At the PBEsol level, the (11-20) facet of hexagonal Ti₂PBi in #194 (thickness t = 3.6 Å) shows a calculated Eg of 0.00 eV.
According to rev-vdW-DF2, a sheet of CuSO4 in P21/m (3 layers) (remark: not the ground state) has a net magnetic moment μ of 0.17 μ_B/atom.
According to mTASK, a neutral vacancy on the cesium sublattice in cubic IrKCs₂H₆ in #225 (periodic cell with 40 atoms) has a calculated maximum bandgap in the neighbourhood of the Fermi energy of 5.087 eV and a calculated energy of the lowest unoccupied state relative to the highest occupied state of 0.000 eV.
According to mBEEF, boron-site sulfur (site 2 of 3) in tetragonal yttrium tetraboride in #127 (3.12% S substitution) has an electronic DOS in a window of about ±0.4 eV centered on the Fermi energy of 0.130 states/eV per atom.
According to optPBE-vdW, monoclinic Ge₂SeTe in #11 (remark: doubtful: the gap is so narrow that the bands may be inverted) has an effective mass of electrons of 0.18 mₑ.
According to PBEsol, nickel-site cobalt (next to 2 Ni and 10 Pt) in orthorhombic Ni₃Pt₁₃ in #38 (1 out of 6) has an electronic DOS in a window of about ±0.4 eV centered on the Fermi energy of 1.434 states/eV per atom, a spin polarization around the Fermi energy of -23.53 %, a net μ_spin per cell of 12.27 μ_B and a largest local magnetic moment (spin contribution) of 2.132 μ_B.
At the HISS level, carbon-site sulfur (site 3 of 3) in trigonal Nb₅TaC₆ in #164 (1 out of 24) shows an electronic DOS in a window of about ±0.4 eV centered on the Fermi energy of 0.241 states/eV per atom.
At the PET-OMat-S (machine-learned potential) level, the (11-20) surface of Na2Li2CaBi2 in R-3m (7.4 Å film) shows a surface energy σ of 0.41 J/m².
At the r2SCAN level, silicon-site phosphorus (site 2 of 4) in monoclinic SnSi₄ in #15 (1 out of 24) (remark: doubtful) shows a substitution energy E_sub of 0.13 eV.
According to PBEsol, a neutral iron antisite on the nickel site (site 4 of 5) in orthorhombic Ni₁₂PtFe₃ in #47 (periodic cell with 32 atoms) has an electronic DOS in a window of about ±0.4 eV centered on the Fermi energy of 0.988 states/eV per atom, a spin polarization around the Fermi energy of -50.09 %, a net μ_spin per cell of 34.4 μ_B and a largest local magnetic moment (spin contribution) of 2.858 μ_B.
According to r2SCAN, hexagonal TiLa₃Sb₅ in #193 has an electronic DOS in a window of about ±0.4 eV centered on the Fermi energy of 0.315 states/eV per atom.
At the optB88-vdW level, niobium-site nickel (12-fold site) in orthorhombic Nb₂B₃ in #63 (25% Ni substitution) shows an electronic DOS in a window of about ±0.4 eV centered on the Fermi energy of 0.382 states/eV per atom.
According to r2SCAN, nitrogen-site sulfur (next to 5 Hf and 1 Ti) in monoclinic TiHf₂N₂ in #12 (1 out of 12) has a cell length a of 10.20 Å, a b lattice parameter of 4.665 Å, a cell parameter along the c axis of 6.189 Å, a doped-site bond distance d_avg, averaged over the 6 nearest neighbours of 2.413 Å and a change in average atomic volume of 3.099 %.
At the PBEsol level, a neutral Ga vacancy (site 1 of 3) in Ga5Al2PAs6 in I-4m2 (28-atom cell) shows an average displacement of first-nearest-neighbor atoms away from the defect site of -0.192 Å and a displacement d_max of the most displaced host atom of 0.315 Å.
According to r²SCAN+D3(BJ), gold-site zinc (next to 2 Br) in orthorhombic Au₄FBr₃ in #35 (1 out of 16) has a cell length a of 5.771 Å, a b lattice parameter of 5.895 Å, a cell parameter along the c axis of 11.44 Å, a doped-site bond distance d_avg, averaged over the 2 nearest neighbours of 2.676 Å and a change in average atomic volume of -0.694 %.
According to HSE06, the (110) facet of tetragonal Pd₂RuHf₃ in #123 (thickness t = 4.5 Å) has a calculated Eg of 0.00 eV.
At the r2SCAN level, a neutral manganese antisite on the palladium site in tetragonal MnPdSrGe₂ in #119 (supercell size: 25 atoms, reference: pure elements) (remark: doubtful: the run may have ended in a false, metastable or unconverged electronic or spin state) shows an energy of formation of 0.92 eV.
According to r2SCAN, silicon-site gallium in tetragonal AgPt₅Si in #123 (1 out of 4) has an electronic DOS in a window of about ±0.4 eV centered on the Fermi energy of 0.700 states/eV per atom.
According to PBEsol, monoclinic Zn₄TeSSe₂ in #6 has a longitudinal sound velocity vl (polycrystalline) of 4.348 km s⁻¹, an isotropic aggregate VS of 2.295 km s⁻¹ and a Debye temperature (elastic) of 268.9 K.
According to HISS, orthorhombic V₃B₄ in #71 has an electronic DOS in a window of about ±0.2 eV centered on the Fermi energy of 0.275 states/eV per atom.
At the r2SCAN level, the (100) surface of RbAgO2 in C2/c (9.8 Å film) shows a surface energy σ of 0.49 J/m².
According to r²SCAN+SOC, tantalum-site palladium in L12 Rh₃Ta (1 out of 8) has a substitution energy E_sub of 3.41 eV.
According to PBEsol, a neutral niobium antisite on the tantalum site in hexagonal Nb₄Ta₂CN₅ in #187 (periodic cell with 48 atoms) has an electronic DOS in a window of about ±0.4 eV centered on the Fermi energy of 0.293 states/eV per atom.
According to HISS, an ultrathin sheet of monoclinic nickel disulfide in #14 (2-layer slab) has a calculated smallest direct gap of 2.757 eV.